Formula	Space group	Theory	Result
Hf<sub>10</sub>Ga<sub>3</sub>Sb<sub>3</sub>	P-62m, hexagonal	DFT-r2SCAN	unscreened plasma frequency 2.57 eV; rms Fermi velocity ⟨v_F²⟩^(1/2) 3.48 ×10⁵ m/s; ρλ 27.3 ×10⁻¹⁶ Ω m²; plasma frequency along the direction where it is lowest 2.23 eV; maximum plasma frequency 3.14 eV; resistivity scaling figure of merit ρλ for the best axis 19.2 ×10⁻¹⁶ Ω m²
Y2GaSn	P21/m	DFT-r2SCAN	unscreened plasma frequency 3.33 eV; rms Fermi velocity ⟨v_F²⟩^(1/2) 4.09 ×10⁵ m/s; ρλ 19.2 ×10⁻¹⁶ Ω m²; plasma frequency along the direction where it is lowest 2.00 eV; maximum plasma frequency 4.71 eV; resistivity scaling figure of merit ρλ for the best axis 9.65 ×10⁻¹⁶ Ω m²
WPt<sub>5</sub>Cu<sub>2</sub>	I4/mmm, tetragonal	DFT-r2SCAN	unscreened plasma frequency 4.15 eV; rms Fermi velocity ⟨v_F²⟩^(1/2) 3.13 ×10⁵ m/s; ρλ 10.4 ×10⁻¹⁶ Ω m²; plasma frequency along the direction where it is lowest 4.02 eV; maximum plasma frequency 4.22 eV; resistivity scaling figure of merit ρλ for the best axis 9.45 ×10⁻¹⁶ Ω m²
HfNbCN	R3m, rhombohedral	DFT-r2SCAN	unscreened plasma frequency 6.44 eV; rms Fermi velocity ⟨v_F²⟩^(1/2) 7.43 ×10⁵ m/s; ρλ 9.37 ×10⁻¹⁶ Ω m²; plasma frequency along the direction where it is lowest 4.89 eV; maximum plasma frequency 7.09 eV; resistivity scaling figure of merit ρλ for the best axis 7.90 ×10⁻¹⁶ Ω m²
MgHg2	I4/mmm	DFT-r2SCAN	unscreened plasma frequency 6.91 eV; rms Fermi velocity ⟨v_F²⟩^(1/2) 12.3 ×10⁵ m/s; ρλ 13.2 ×10⁻¹⁶ Ω m²; plasma frequency along the direction where it is lowest 5.97 eV; maximum plasma frequency 7.33 eV; resistivity scaling figure of merit ρλ for the best axis 11.8 ×10⁻¹⁶ Ω m²
Ni3Be2Si2	R3m	DFT-r2SCAN	unscreened plasma frequency 5.81 eV; rms Fermi velocity ⟨v_F²⟩^(1/2) 6.65 ×10⁵ m/s; ρλ 10.7 ×10⁻¹⁶ Ω m²; plasma frequency along the direction where it is lowest 4.76 eV; maximum plasma frequency 6.27 eV; resistivity scaling figure of merit ρλ for the best axis 9.27 ×10⁻¹⁶ Ω m²
Cs<sub>4</sub>TlPb<sub>3</sub>F<sub>12</sub>	Im-3m, cubic	DFT-r2SCAN	unscreened plasma frequency 1.52 eV; rms Fermi velocity ⟨v_F²⟩^(1/2) 3.44 ×10⁵ m/s; ρλ 75.5 ×10⁻¹⁶ Ω m²
Pd<sub>13</sub>In<sub>9</sub>	C2/m, monoclinic	DFT-r2SCAN	unscreened plasma frequency 4.11 eV; rms Fermi velocity ⟨v_F²⟩^(1/2) 5.55 ×10⁵ m/s; ρλ 17.1 ×10⁻¹⁶ Ω m²; plasma frequency along the direction where it is lowest 3.84 eV; maximum plasma frequency 4.32 eV; resistivity scaling figure of merit ρλ for the best axis 16.0 ×10⁻¹⁶ Ω m²
Nb<sub>4</sub>Zn<sub>5</sub>	I4/mmm, tetragonal	DFT-r2SCAN	unscreened plasma frequency 3.80 eV; rms Fermi velocity ⟨v_F²⟩^(1/2) 3.27 ×10⁵ m/s; ρλ 13.3 ×10⁻¹⁶ Ω m²; plasma frequency along the direction where it is lowest 2.63 eV; maximum plasma frequency 5.43 eV; resistivity scaling figure of merit ρλ for the best axis 7.26 ×10⁻¹⁶ Ω m²
Sr<sub>12</sub>Cu<sub>6</sub>In	Im-3, cubic	DFT-r2SCAN	unscreened plasma frequency 1.90 eV; rms Fermi velocity ⟨v_F²⟩^(1/2) 2.56 ×10⁵ m/s; ρλ 37.1 ×10⁻¹⁶ Ω m²
Zr3PdAl3Ge2	P-62m	DFT-r2SCAN	unscreened plasma frequency 2.60 eV; rms Fermi velocity ⟨v_F²⟩^(1/2) 2.92 ×10⁵ m/s; ρλ 25.0 ×10⁻¹⁶ Ω m²; plasma frequency along the direction where it is lowest 2.14 eV; maximum plasma frequency 2.80 eV; resistivity scaling figure of merit ρλ for the best axis 23.2 ×10⁻¹⁶ Ω m²
Pd<sub>9</sub>Zn<sub>2</sub>Bi	P4/mmm, tetragonal	DFT-r2SCAN	unscreened plasma frequency 3.65 eV; rms Fermi velocity ⟨v_F²⟩^(1/2) 3.10 ×10⁵ m/s; ρλ 14.4 ×10⁻¹⁶ Ω m²; plasma frequency along the direction where it is lowest 3.46 eV; maximum plasma frequency 3.74 eV; resistivity scaling figure of merit ρλ for the best axis 14.0 ×10⁻¹⁶ Ω m²
UBi	Pm-3m	r2SCAN+rVV10	unscreened plasma frequency 1.89 eV; rms Fermi velocity ⟨v_F²⟩^(1/2) 3.21 ×10⁵ m/s; ρλ 52.1 ×10⁻¹⁶ Ω m²; degree of spin polarization of the current -33 %
SrNbP	P4/nmm	r2SCAN+rVV10	unscreened plasma frequency 2.31 eV; rms Fermi velocity ⟨v_F²⟩^(1/2) 4.84 ×10⁵ m/s; ρλ 49.3 ×10⁻¹⁶ Ω m²; plasma frequency along the direction where it is lowest 0.92 eV; maximum plasma frequency 2.75 eV; resistivity scaling figure of merit ρλ for the best axis 35.4 ×10⁻¹⁶ Ω m²
Ga<sub>3</sub>Ge	P4/mmm, tetragonal	DFT-r2SCAN	unscreened plasma frequency 12.06 eV; rms Fermi velocity ⟨v_F²⟩^(1/2) 15.9 ×10⁵ m/s; ρλ 5.53 ×10⁻¹⁶ Ω m²; plasma frequency along the direction where it is lowest 11.26 eV; maximum plasma frequency 13.52 eV; resistivity scaling figure of merit ρλ for the best axis 4.47 ×10⁻¹⁶ Ω m²
CuAl<sub>2</sub>S<sub>4</sub>	Fd-3m, cubic	DFT-r2SCAN	unscreened plasma frequency 2.58 eV; rms Fermi velocity ⟨v_F²⟩^(1/2) 2.92 ×10⁵ m/s; ρλ 22.8 ×10⁻¹⁶ Ω m²